{"compound": "gaseous RuF6", "system": "name: ruthenium hexafluoride", "method": "binary-encounter-Bethe (BEB) theory on G0W0 levels//ωB97X-D3(BJ)", "remark": "not checked against measurements", "total electron-impact ionization cross section at 200 eV [Å²]": 10.6, "total electron-impact ionization cross section at 500 eV [Å²]": 7.14, "total electron-impact ionization cross section at 1000 eV [Å²]": 4.58}
{"compound": "tetragonal BaTiO3", "space_group": "No. 99", "system": "Ca replacing Ti (CaTi), chemical potentials referenced to the elemental phases", "method": "HSE06", "remark": "the perfect host is probably unstable at 0 K; a hybrid suits this metal reservoir poorly; not checked against measurements", "formation energy with Fermi level in mid gap [eV]": 3.52, "most stable charge with Fermi level in mid gap [e]": -2, "formation energy with Fermi level at valence band top (charge 0) [eV]": 5.86, "formation energy with Fermi level at valence band top (charge -2) [eV]": 6.86}
{"compound": "a-Si3N4 with coverages of 4.3 nm⁻² for F and 4.3 nm⁻² for NH", "system": "etch step (*N)3SiF + H(g) → (*N)2SiF• + *NH (H• breaking the Si-N back bond, from the N side), initial bond lengths at the reacting Si: Si–F 1.58, Si–N 1.73, 1.77 and 1.80 Å, cleaved bond 1.73 Å, 1.16 nm² supercell", "method": "HSE06-D3(BJ)//r2SCAN+rVV10", "remark": "not checked against measurements; its edge-sharing tetrahedra may be unusually reactive; one patch of a glass that a learned potential made; one site of one small amorphous model; other bonds change too; the surface is metastable, as it has a lower form", "reaction energy (from the separated reactants to the product) [eV]": 1.07}
{"compound": "S-covered Rh(100) at a coverage of 13.9 S atoms/nm², starting from the clean surface", "system": "A = 1.15 nm² per surface cell", "method": "r2SCAN+rVV10", "remark": "a rebuilt layer, which a real surface needn't reach; its electronic state is in doubt; r2SCAN+rVV10's magnetism here may be an artefact; this method missed its lab check on level shifts", "work function [eV]": 5.18, "change in work function from the unmodified surface [eV]": -0.02}